DFT results

At the CHGNet 0.3.0 (machine-learned potential) level, Ba3ScCo2O9 (P-3m1) shows a lowest optical phonon frequency at Γ (imaginary shown as negative) of -321.7 cm-1.